Calculated properties

Compound & Symmetry & Method & Spectral reflectance R(λ) at 450 nm [%] & Spectral reflectance R(λ) at 550 nm [%] & Spectral reflectance R(λ) at 633 nm [%] & Spectral reflectance R(λ) at 650 nm [%] \\
\hline
Sc3RuZn2 & P4/mmm & r2SCAN meta-GGA & 45 & 48 & 49 & 49 \\
Sc2NiZn & P4/mmm & r2SCAN meta-GGA & 43 & 41 & 43 & 42 \\
Ca2 Cu1 Pt3 & P6$_{3}$/mmc & r2SCAN meta-GGA & 55 & 51 & 55 & 55 \\
Ca6 N1 O1 Sb2 & Fm-3m & r2SCAN meta-GGA & 28 & 20 & 14 & 16 \\
Ag1 Au4 La2 Zn3 & P-4m2 & r2SCAN meta-GGA & 50 & 64 & 69 & 68 \\
Ba4 Pd1 & I4/mmm & r2SCAN+rVV10 & 43 & 53 & 57 & 57 \\
Ga2 La2 Pt3 & Cmcm & r2SCAN meta-GGA & 46 & 41 & 50 & 50 \\
Mg2 Sc1 Zn3 & P-3m1 & r2SCAN meta-GGA & 55 & 57 & 62 & 63 \\